| Formula | Method | Remark | Distance to the closest Rh atom at the energetically most favorable site [Å] | had at the global-minimum site (zero at the clean surface's outermost atom) [Å] | Bader charge at the preferred adsorption site [e] | abs(ms) of the adatom from Hirshfeld partitioning, lowest-energy adsorption site [Bohr magnetons] | hcp-site energy referenced to the fcc site [eV] |
|---|---|---|---|---|---|---|---|
| a single Rh adatom on Rh(111) under 1.5% of biaxial tension | DFT-PBEsol | functionals disagree on its spin | 2.42 | 1.73 | 0.01 | 0.00 | -0.088 |